{"formula": "monobromosilane", "sg": "Cmc2_1", "case": "external pressure of 3 GPa", "xc": "HSE06+D3", "lattice parameter along the a axis [Å]": 6.635, "b-axis lattice constant [Å]": 5.323, "lattice parameter c [Å]": 8.126, "theoretical density [g cm⁻³]": 2.569, "mean nearest-neighbor separation [Å]": 1.621, "shortest center-to-vertex distance in the Br coordination polyhedron [Å]": 2.239}
{"formula": "TiSiC2", "sg": "P-4m2", "case": "-1.5% strain applied along the [110] axis", "xc": "DFT (r2SCAN)", "lattice parameter along the a axis [Å]": 3.182, "lattice parameter c [Å]": 4.630, "theoretical density [g cm⁻³]": 3.542, "mean nearest-neighbor separation [Å]": 1.940, "shortest center-to-vertex distance in the Ti coordination polyhedron [Å]": 2.028, "largest Ti–ligand distance in the first coordination shell [Å]": 2.028}